With PBEsol, we obtain for Ba₂GeO₄ (Ama2) an average volume per atom of 17.6 Å^3/atom.

With PBEsol, we obtain for a neutral Rh-on-Cu antisite in Rh₃Cu (P-6m2) (36-atom cell) an electronic DOS in a window of about ±0.4 eV centered on the Fermi energy of 1.465 states/eV per atom.